Calculated properties

| Formula | Case | Method | Remark | Result |
|---|---|---|---|---|
| reaction Rh(MeCp)(chd)* → Rh(cyclo[C(CH2)CHCHCHCH])(chd)* + H* on Rh(111) precovered with 10.2 H per nm² | 1.57 nm² cell, chd: 1,3-cyclohexadiene | rev-vdW-DF2 | - | TS C···H distance (bond cleavage) 1.44 Å; ν‡ (magnitude of the imaginary frequency, fixed slab) 863 1/cm; net adsorbate charge at the transition state from Bader analysis 0.20 e; ZPE correction to Ea,fwd -0.15 eV |
| reaction ZrCp2Cl2* → Zr(cyclo[CCHCHCHCH])CpCl2* + H* on Al-terminated D023-ZrAl3(110) | - | rev-vdW-DF2 | - | TS C···H distance (bond cleavage) 1.37 Å; ν‡ (magnitude of the imaginary frequency, fixed slab) 898 1/cm; net adsorbate charge at the transition state from Bader analysis -1.12 e; ZPE correction to Ea,fwd -0.19 eV |
| the reaction C2H5* + O* → C2H4* + OH* on Ir(100) | - | rev-vdW-DF2 | a lower path, on which other bonds change too, may exist | TS C···H distance (bond cleavage) 1.32 Å; transition-state H–O distance for the bond being formed 1.34 Å; ν‡ (magnitude of the imaginary frequency, fixed slab) 1439 1/cm; net adsorbate charge at the transition state from Bader analysis -0.67 e; ZPE correction to Ea,fwd -0.15 eV |